First-principles data

At the GLLB-SC level, Ca4OP2 (space group I4/mmm) (+2.25% biaxial strain in the (110) plane, other dimensions held) shows a hole mass (harmonic mean over directions) of 0.528 m_e.
At the PET-OMat-S (machine-learned potential) level, NbW4 (space group Fmmm) shows a lowest optical phonon at the zone centre (negative if imaginary) of 74.71 cm⁻¹.
According to PBE, Hf3MoN4 (hafnium molybdenum nitride) (space group Pmn2_1) (+1.6% uniaxial strain along [001]) has a density of states within about 0.4 eV of the Fermi level of 0.388 states/eV per atom.
According to PBE, Fe2TiO5 (iron titanium oxide) (space group Cmc2_1) (+3% uniaxial strain along [100], other dimensions held) (remark: doubtful) has an energy relative to the unstrained cell of 7.486 meV/atom.
At the rev-vdW-DF2 level, Cu2PbSnSe5 (space group P3m1) shows a density of 6.996 g/cm³, a mean distance to the nearest neighbour of 2.643 Å, a lattice constant a of 3.869 Å, a lattice constant c of 15.52 Å and a mean distance from the Se site to its first shell of neighbours of 2.652 Å.
According to PBE0@PBE, CdSSe4Zn4 (space group Imm2) (+3.6% shear strain between [001] and [100]) has a computed smallest direct gap of 2.775 eV.
At the rigid-ion Morse (force field) level, CaZnO2 (calcium zinc oxide) (space group P-6m2) shows a volume of 14.4 Å³/atom.
According to MS2, Ti2CoAl intermetallic (space group P4/mmm) has a magnetic moment of 0.23 μB/atom.